{"formula": "RhPdB", "sg": "Fdd2", "xc": "r²SCAN", "colour parameter L*": 76, "a*": -1, "b* coordinate in CIELAB colour space": 2, "CIE 1976 a,b chroma": 2}
{"formula": "Ti2CO", "sg": "I4_1/amd", "xc": "r²SCAN", "colour parameter L*": 75, "a*": 5, "b* coordinate in CIELAB colour space": 25, "CIE 1976 a,b chroma": 26}
{"formula": "Sc6Ni2Rh", "sg": "Immm", "xc": "r²SCAN", "colour parameter L*": 79, "a*": 1, "b* coordinate in CIELAB colour space": 6, "CIE 1976 a,b chroma": 6}
{"formula": "Pd8Ge2Si", "sg": "C2/m", "xc": "r²SCAN", "colour parameter L*": 79, "a*": 1, "b* coordinate in CIELAB colour space": 5, "CIE 1976 a,b chroma": 5}
{"formula": "NiPd3Si4", "sg": "P21/m", "xc": "r²SCAN", "colour parameter L*": 75, "a*": 0.00, "b* coordinate in CIELAB colour space": -1, "CIE 1976 a,b chroma": 1}
{"formula": "Li2AgAl2", "sg": "R-3m", "xc": "r²SCAN", "colour parameter L*": 80, "a*": -2, "b* coordinate in CIELAB colour space": 1, "CIE 1976 a,b chroma": 2}
{"formula": "Y3ScS4", "sg": "Cmmm", "xc": "r²SCAN", "colour parameter L*": 89, "a*": -4, "b* coordinate in CIELAB colour space": 35, "CIE 1976 a,b chroma": 35}
{"formula": "FeNiCu", "sg": "Imm2", "xc": "r²SCAN", "colour parameter L*": 82, "a*": -1, "b* coordinate in CIELAB colour space": 0.00, "CIE 1976 a,b chroma": 1}
{"formula": "Pt5Cu6Ag", "sg": "Cmmm", "xc": "r²SCAN", "colour parameter L*": 81, "a*": 3, "b* coordinate in CIELAB colour space": 2, "CIE 1976 a,b chroma": 3}
{"formula": "Sc2SbSe", "sg": "Pnma", "xc": "r²SCAN", "colour parameter L*": 66, "a*": -3, "b* coordinate in CIELAB colour space": -1, "CIE 1976 a,b chroma": 4}
{"formula": "Y2RuRhAl", "sg": "Imm2", "xc": "r²SCAN", "colour parameter L*": 75, "a*": 3, "b* coordinate in CIELAB colour space": -3, "CIE 1976 a,b chroma": 4}
{"formula": "Ba4SI4", "sg": "C2/m", "xc": "r²SCAN+rVV10", "colour parameter L*": 25, "a*": 6, "b* coordinate in CIELAB colour space": -9, "CIE 1976 a,b chroma": 11}
{"formula": "Ca2MgAg3Ga4", "sg": "P-4m2", "xc": "r²SCAN", "colour parameter L*": 86, "a*": 6, "b* coordinate in CIELAB colour space": 17, "CIE 1976 a,b chroma": 18}
{"formula": "BaCuAg", "sg": "P-6m2", "xc": "r²SCAN", "colour parameter L*": 78, "a*": 2, "b* coordinate in CIELAB colour space": 8, "CIE 1976 a,b chroma": 8}
{"formula": "Y2Ru5B4", "sg": "Fmmm", "xc": "r²SCAN", "colour parameter L*": 72, "a*": 1, "b* coordinate in CIELAB colour space": 0.00, "CIE 1976 a,b chroma": 1}
{"formula": "AgSeF6", "sg": "Fm-3m", "xc": "r²SCAN", "colour parameter L*": 72, "a*": 30, "b* coordinate in CIELAB colour space": 113, "CIE 1976 a,b chroma": 117}
{"formula": "Y5Si2Bi2", "sg": "Cmce", "xc": "r²SCAN+rVV10", "colour parameter L*": 72, "a*": 0.00, "b* coordinate in CIELAB colour space": 7, "CIE 1976 a,b chroma": 7}
{"formula": "MgRhZn6", "sg": "P6/mmm", "xc": "r²SCAN", "colour parameter L*": 84, "a*": 0.00, "b* coordinate in CIELAB colour space": 0.00, "CIE 1976 a,b chroma": 0.00}
{"formula": "SrZn5Ga7", "sg": "Imm2", "xc": "r²SCAN", "colour parameter L*": 91, "a*": 1, "b* coordinate in CIELAB colour space": -1, "CIE 1976 a,b chroma": 1}
{"formula": "HfPdAu6", "sg": "C2/m", "xc": "r²SCAN", "colour parameter L*": 77, "a*": 1, "b* coordinate in CIELAB colour space": -1, "CIE 1976 a,b chroma": 1}
{"formula": "Ba2Cu7Al12", "sg": "P-6", "xc": "r²SCAN", "colour parameter L*": 85, "a*": 0.00, "b* coordinate in CIELAB colour space": -2, "CIE 1976 a,b chroma": 2}
{"formula": "Y3Ir2Cu2Si4", "sg": "Immm", "xc": "r²SCAN", "colour parameter L*": 72, "a*": 1, "b* coordinate in CIELAB colour space": 8, "CIE 1976 a,b chroma": 8}
{"formula": "V", "sg": "Fd-3m", "xc": "r²SCAN", "colour parameter L*": 86, "a*": -2, "b* coordinate in CIELAB colour space": 12, "CIE 1976 a,b chroma": 12}
{"formula": "Ti2NbGa", "sg": "Cmcm", "xc": "r²SCAN", "colour parameter L*": 79, "a*": -1, "b* coordinate in CIELAB colour space": 2, "CIE 1976 a,b chroma": 2}